Computed values

Within r2SCAN, GeSb2Te4 in R-3m (+1% biaxial strain in the (0001) plane) (remark: doubtful) is found to have a density of states within about 0.2 eV of the Fermi energy of 0.340 states/eV per atom. Within r2SCAN, GeSi3O8 in Immm (+0.75% biaxial strain in the (001) plane) is found to have a calculated min. direct gap of 4.489 eV. Ga4PAsSb2 in P1 (Cm order with 54% unlike pairs) was studied in SevenNet-l3i5 (machine-learned potential), where its volume per atom equals 25.6 Å^3/atom. Ni2Ti2GeSi3 in Pm (on the lattice of Hf2Ni2GeSi3) was studied in RPBE, where its calculated electronic band gap equals 0.00 eV. GeSi5 in C2/m was studied in PBEsol (remark: doubtful: the gap is so narrow that the bands may be inverted), where its direction-averaged hole mass mh (harmonic mean) equals 0.215 mₑ. Within r2SCAN, Ga4CoTh in Cmcm is found to have an E_form of -0.47 eV atom⁻¹. MgCdSTe in P3m1 (+1% biaxial strain in the (0001) plane) was studied in HSE06, where its calculated electronic band gap equals 1.56 eV. Within r2SCAN, Ti2N2O in Cmc2_1 is found to have a Hill-averaged shear modulus GH of 31.01 GPa, an aggregate Young's modulus Y (VRH) of 83.98 GPa, a ν_VRH of 0.354, a vL (polycrystal) of 6.954 km/s and a polycrystalline shear wave velocity of 3.306 km/s. HgCaH3 in R3c was studied in r2SCAN, where its E_form equals -0.10 eV atom⁻¹. Within PET-OMat-S (machine-learned potential), Cu3Se2 in P-421m (+2.25% biaxial strain in the (001) plane, other dimensions held) is found to have an E(ε) − E(0) of 8.795 meV atom⁻¹ and a half-trace of the in-plane stress tensor (compression negative) of 3.356 GPa. TaScLiS4 in P2/m was studied in SevenNet-l3i5 (machine-learned potential), where its volume per atom equals 19.4 Å^3/atom. Pb3HgS4 in P3m1 was studied in PBEsol, where its average electron effective mass equals 0.19 mₑ. Within revPBE, Hg2SSe in P3m1 is found to have a volume per atom of 29.8 Å^3/atom. Within PET-OMAD-S (machine-learned potential), TaNb5C6 in P-6m2 is found to have a bulk elastic modulus of 262 GPa. Within PBEsol, Ag6GeCrS8 in Pm is found to have a volume per atom of 21.1 Å^3/atom. Within PBE, InNiCo in P3m1 is found to have a density of states within about 0.2 eV of the Fermi energy of 0.938 states/eV per atom, a spin polarization near EF of -45.61 % and a largest local magnetic moment (spin contribution) of 1.107 μ_B. Within SevenNet-l3i5 (machine-learned potential), NbTaK2O6 in P4/mmm is found to have a Hill-averaged shear modulus GH of 108.3 GPa, an aggregate Young's modulus Y (VRH) of 270.6 GPa, a C11 of 393.8 GPa, a C12 of 72.72 GPa, a C13 of 72.33 GPa and a C33 of 393.2 GPa. Sn2SSe3 in P3m1 (-2.25% biaxial strain in the (0001) plane, other dimensions held) was studied in HSE06@PBE, where its calculated electronic band gap equals 1.04 eV. 2H delafossite InAgO2 (-3% biaxial strain in the (0001) plane) was studied in LDA (remark: doubtful: the differences between the cells may be largely numerical noise or rounding), where its average electron effective mass equals 0.30 mₑ. La2ScYO6 in P-3m1 was studied in r2SCAN (remark: doubtful), where its direction-averaged hole mass mh (harmonic mean) equals 3.728 mₑ. antiperovskite InLa3N (-3% biaxial strain in the (001) plane) was studied in PBEsol (remark: without LO-TO splitting), where its top zone-centre optical mode equals 367 cm^-1. Ga2HfCo2 in I4/mmm was studied in PBE, where its calculated electronic band gap equals 0.00 eV. YLiSi in P-62m (on the lattice of YAgSi) was studied in PBE, where its calculated electronic band gap equals 0.00 eV. Within PBEsol, AlInZr4C2 in P-6m2 is found to have a density of states within about 0.2 eV of the Fermi energy of 0.316 states/eV per atom.